Computed values

optB88-vdW//rev-vdW-DF2 predicts that the elementary step NH3* → NH2* + H* on I-covered Mo(321) with 6.3 preadsorbed I atoms per nm² (1.11 nm² of surface per periodic cell) (remark: the same calculation in rev-vdW-DF2 missed its lab check on clean surfaces' barriers; the barrier may be too high, as the path starts above the reactants' lowest state; the layer rearranges into a higher form than its reference, and a lower one may exist; any barrier to entering the layer is left out) has a TS energy vs. gas-phase reactant of 0.17 eV.

HSE06 on r2SCAN geometries gives an O atom (bonded to 1 Ga and 2 Zn; 3.01 Å from the defect) at interstitial H (charge -1; as a hydroxyl; nearest metals Zn at 2.5 Å, Zn at 2.5 Å, Zn at 3.3 Å, Zn at 3.4 Å and Zn at 3.6 Å) in amorphous oxide of Ga and Zn in the atomic ratio 1:5 (remark: such values missed their lab check; a learned potential made the glass; it may ionize in a larger cell; metals trap two of the electrons, and in HSE06 such forms are almost never as stable as charge +1) a C_Q (e²qQ/h) of ¹⁷O of 5.19 MHz.

r2SCAN gives a Zn atom (bonded to 4 O; 3.59 Å from the defect) at interstitial H (charge -1; as H on metal; nearest metals Ga at 1.6 Å, In at 2.3 Å, Zn at 2.7 Å, In at 2.8 Å and In at 3.3 Å) in a-In–Ga–Zn–O with cation ratio In:Ga:Zn = 3:2:1 (remark: such values missed their lab check; a learned potential made the glass; usually not the lowest form at this charge) a zinc-67 quadrupolar coupling C_Q of 27.5 MHz and an asymmetry parameter of the nuclear quadrupole interaction of 0.83.

PBEsol on r2SCAN+rVV10 geometries gives an antipolar Pbca HfO2 (010) slab in vacuum (6 cation layers) (Miller indices referred to a 10.0 × 5.2 × 5.0 Å cell, NH substituted for O, 2 per 50 Å² surface cell on each side) (remark: not checked against measurements) a surface energy (mean of both faces, relative to the crystal and free NH3 and H2O at 0 K) of 2.30 J/m², an E − E_ref (ref.: bulk monoclinic P21/c with isolated NH3 and H2O at 0 K) of 643.5 meV per cation and a bulk energy difference ΔE, parent phase minus monoclinic (P21/c) phase of 42.3 meV per cation.

HISS predicts that Ge on Ga's site with added H near the interface of amorphous HfO2 on amorphous InGaZnO4 (2.9 Å into the amorphous InGaZnO4 from interface 1) (remark: one site in one model; not checked against measurements) has a reaction energy for defect passivation using H2 molecules as source or sink of atoms, Fermi level at the middle of the amorphous InGaZnO4 band gap (exothermic negative) of -1.91 eV.

harmonic transition-state theory on r2SCAN+rVV10//rev-vdW-DF2 predicts that the reaction O2* → 2 O* on Rh(211) precovered with 1.7 MeCp per nm² (1.78 nm² of surface per periodic cell) (remark: the same calculation in rev-vdW-DF2 missed its lab check on clean surfaces' barriers; the layer has a lower arrangement that the search missed; counts from the reactant's rearranged layer; the top may be too high, as its layer is in a higher form than the reactant's; any barrier to entering the layer is left out; the slab's lower magnetic state isn't used) has a base-10 logarithm of the reaction probability per incident gas molecule at 300 °C, if not blocked by the layer of 0.0.

LDA on r2SCAN+rVV10 geometries gives a zero-bias MIM junction of FE Hf0.5Zr0.5O2(001) (Pca2_1) with Mo(110) on both sides (up-polarized monodomain film of 8 cation planes, chemically ordered, abrupt contacts, mismatch taken up by straining the bcc Mo, cubic fluorite as the zero of P, top contact with a complete Sc layer replacing the outermost cations and 1/2 O missing per cation replaced) (remark: not checked against measurements; the film became distorted at an interface) an internal electric field along the film normal (positive along the polarization) of -3.6 MV/cm.

PBEsol on HSE06 geometries predicts that Mn on Al's site in wurtzite AlN (space group P63mc) (charge +1, spin 3/2, about Cs symmetry, nucleus: Mn with 4 N at 1.87 to 1.90 Å, part of the defect and with the most spin) (remark: not checked against measurements) has a ⁵⁵Mn quadrupole coupling constant C_Q of 69.5 MHz.

HSE06-D3(BJ)//r2SCAN+rVV10 gives the reaction Zn-O-H* + GaMe3 → Zn-O-GaMe2* + CH4 (next cycle's ligand exchange; following O-H* + ZnMe2 → O-ZnMe* + CH4 and then O-ZnMe* + H2O → O-Zn(OH)* + CH4; the grafted Zn is bonded to one O and one OH of the surface) on SiO2(101) (α-cristobalite, 4.9 single silanols/nm²) (calculated in a cell of 1.63 square nanometers) a calculated thin-slab band gap with surface states for the starting surface of 6.74 eV, a highest occupied orbital energy E_HOMO of the unreacted slab (vacuum level at zero) of -8.38 eV, a vacuum-aligned lowest empty level of the slab before the surface reaction of -1.64 eV, a calculated band gap E_g of the thin slab with surface states at the transition-state geometry of 5.29 eV, a calculated thin-slab band gap with surface states for the product surface after any gaseous product has desorbed of 5.65 eV and an E_HOMO (slab, vs. vacuum, after reaction, any gas product removed) of -7.11 eV.

PBEsol on HSE06 geometries predicts that a Rh dopant on a Ga site in GaN (gallium nitride) (charge -1, spin 3/2, about C3v symmetry, nucleus: Ga with 4 N at 1.95 Å, 5.19 Å from the atom with the most spin) has a ⁶⁹Ga quadrupole coupling constant of -0.64 MHz and a spin density integrated over the atom's Voronoi cell of 0.004 electrons.

DD-r2SCAN predicts that the O self-interstitial in hexagonal La2O3 (total magnetic moment 1 μB for q = +1 and 0 μB for q = 0) (remark: one charge is never the lowest (negative U)) has a mass-weighted atomic displacement between the relaxed +1 and 0 charge states of 3.71 amu^½ Å and a maximum ionic displacement between the +1 and 0 charge states of 0.18 Å.

transition-state theory on rev-vdW-DF2//r2SCAN+rVV10 predicts that the reaction C5H5* + H* → CpH (ligand's removal by adsorbed hydrogen; following CpH → C5H5* + H*) on clean Al(111) (cell cross-section 1.10 nm² parallel to the surface) (remark: not checked against measurements) has a common logarithm of the reaction rate constant over the barrier (s⁻¹) at T = 100 °C of 4.1, a common logarithm of the reaction rate constant over the barrier (s⁻¹) at T = 200 °C of 5.9, a common logarithm of the reaction rate constant over the barrier (s⁻¹) at T = 300 °C of 7.0 and a common logarithm of the reaction rate constant over the barrier (s⁻¹) at T = 400 °C of 7.9.

PBEsol on HSE06 geometries predicts that a vanadium dopant on a Ti site in tetragonal SrTiO3 (space group I4/mcm) (charge -1, spin 1, about C1 symmetry, nucleus: O with 1 Ti at 1.93 Å, 1 V at 1.96 Å and 4 Sr at 2.68 to 2.81 Å, 1.96 Å from the atom with the most spin) (remark: some of the distortion may be the host's own) has an isotropic ¹⁷O HFCC of 2.80 MHz, an electron–nuclear dipolar coupling constant T for ¹⁷O (A∥ = A_iso + 2T) of -1.60 MHz, a ¹⁷O quadrupole coupling constant of -1.19 MHz and a spin density integrated over the atom's Voronoi cell of 0.007 electrons.

r2SCAN+rVV10//rev-vdW-DF2 gives the reaction Ni(PF3)* → Ni* + PF3* on Ni-terminated δ-Ni2Si(100) (axes b < a < c) precovered with 8.6 SiCl per nm² (1.05 nm² of surface per periodic cell) (remark: the same calculation in rev-vdW-DF2 missed its lab check on clean surfaces' barriers; the layer rearranges into a higher form than its reference, and a lower one may exist; the layer has a lower arrangement that the search missed) a reaction barrier measured from the adsorbed reactant of 0.48 eV.

RPBE on r2SCAN geometries gives vacancy-mediated migration of Mo in Sc-Al compound ScAl (space group Pm-3m) (starting from Mo_Sc + V_Sc, lowest-energy pair with Mo moved to the Al site) (remark: not checked against measurements; the whole cell distorts, so it may depend on the cell's size; activation energies built on it missed their lab check) an E_m (3D) of 1.80 eV and a highest transition-state energy among the impurity hops, referenced to the ground-state impurity–vacancy complex of 1.84 eV.

ωB97X-D3(BJ) predicts that the transition state of the gas-phase oxidative addition Rh(MeCp) + PH3 → RhH(MeCp)(PH2) (S = 1 pathway, step 2 of 2) has an imaginary frequency ν‡ (absolute value) of 167 cm-1, a Hirshfeld fragment charge (first reactant) of 0.10 e and a net unpaired spin population on the atoms from the first reactant of 1.50.

PBEsol ΔSCF on r2SCAN+rVV10 geometries gives a C atom (bonded to 2 H, N and C; one of 2 alike) of intact adsorbed trimethyl(pyrrolidino)silane on clean Cu(111) (surface concentration Γ = 0.67 nm⁻²) (remark: not checked against measurements) a core-level C 1s binding-energy shift (relative to C bonded to 2 H, N and C in gaseous SiMe3(NC4H8), after adding the adsorbate-free surface's work function) of -0.78 eV.

ωB97M-V/SMD//B3LYP-D4 predicts that TS-2 of aqueous OH⁻ attack cleaving the Si–Si bond in SiH(SiH3)2-SiH3, a silicon cluster model (6 further explicit waters, etchant at 1 mol/L, associative path; at this point: Si-Si breaks) has a Wiberg bond order (WBO) of the silicon–silicon bond to the leaving group of 0.29, a q_IAO(central Si) of 0.56 e and an intrinsic atomic orbital (IAO) charge of the departing silicon of -0.16 e.

r2SCAN with half a core hole gives an O atom (neighbours Ga at 1.80 Å (which has 4 O), In at 2.06 Å (5 O), Zn at 2.19 Å (5 O)) in low-density amorphous InGaZnO4 (5.24 g/cm³) (melt-quench model no. 5, without defects, 1 eV smearing, energy calibration from the experimental ZnO peak position) (remark: not checked against measurements; a learned potential made the glass) an oxygen K-edge photoabsorption cross section at peak 1 of 3 of 0.92 Mb, a peak absorption cross section at the oxygen K edge (2nd peak out of 3) of 0.98 Mb and an absolute height of the 3rd of 3 oxygen K-edge absorption peaks of 0.56 Mb.

HSE06 predicts that a S–N defect pair (S_C–N_i) in 4H-SiC (energetically preferred configuration in each charge state) (remark: not checked against measurements) has a thermodynamic transition level ε(+1/-1) relative to the valence band maximum at a hydrostatic volumetric strain of -1.5% of 2.895 eV, a thermodynamic transition level ε(+1/-1) relative to the valence band maximum at a hydrostatic volumetric strain of +1.5% of 2.858 eV, a CTL (+1/-1) referenced to the valence band edge, +2% in-plane biaxial strain on (001) of 2.923 eV, a CTL (+1/-1) from the valence band edge at -1% strain, [100] uniaxial loading, most favourable orientation of 2.848 eV and a CTL (+1/-1) from the valence band edge at +1% strain, [100] uniaxial loading, most favourable orientation of 2.910 eV.

LAK on r2SCAN geometries predicts that a Ga atom (bonded to 4 O; to 5 O without the defect; 3.87 Å from the defect) at an O vacancy holding one H (charge -1; as H on metal; the missing O was bonded to 3 Ga; nearest metals Ga at 1.9 Å, Ga at 2.0 Å, Ga at 2.5 Å, Ga at 2.9 Å and Zn at 3.0 Å) in amorphous oxide of Ga and Zn in the atomic ratio 5:1 (remark: such values missed their lab check; a learned potential made the glass; metals trap two of the electrons; includes a lasting rearrangement of the glass) has a ⁷¹Ga quadrupole coupling C_Q (eQV_zz/h) of 22.7 MHz.

PBEsol ΔSCF on r2SCAN+rVV10 geometries predicts that an F atom (in F5W; bonded to W; F-W 1.87 Å) of the adsorbed product of the step WF6 → WF5* + F* on 0.25 ML O(hcp)/Ru(0001)-(2×2) (surface concentration Γ = 0.99 nm⁻²) (remark: not checked against measurements; the product may have lower forms) has a F 1s binding energy shift relative to F bonded to W in gas-phase WF6 (work function of the adsorbate-free surface added) of -3.89 eV.

HSE06 gives a La–vacancy defect pair (La_Al–V_O) in sapphire (Al2O3) (charge -1, spin 1/2, about C1 symmetry, nucleus: O with 4 Al at 1.85 to 2.08 Å, 2.95 Å from the atom with the most spin) a site-projected net spin of p character (PAW sphere) of 0.016 electrons.

optB88-vdW//rev-vdW-DF2 predicts that Al(CH3)2Cl adsorbed on the Al-terminated Al3Ta(110) surface pre-covered by 17.9 Ta nm⁻² (1.4 nm² of surface per periodic cell) (remark: the same calculation in rev-vdW-DF2 missed its lab check on clean surfaces; a bond is so stretched that an adsorbate may be little more than its pieces; an adsorbed state may be short-lived; it may split as it lands) has a ΔE_ads (negative for stable adsorption) of -3.40 eV and a ΔΔE_ads vs. clean surface (positive = weaker binding) of -1.92 eV.